Computed values

## ZrCaN2 (space group Imma)
r2SCAN+SOC results
calculated energy band gap: 0.00 eV

## PbAlAg2La (space group P4/mmm)
N12 results
calculated energy band gap: 0.00 eV